Computed values

Calculations on V_K^{×} in ordered KTa0.5Nb0.5O3 in #123 (30-atom cell, from the pure elements) with PBE yield a defect formation energy of 4.2 eV.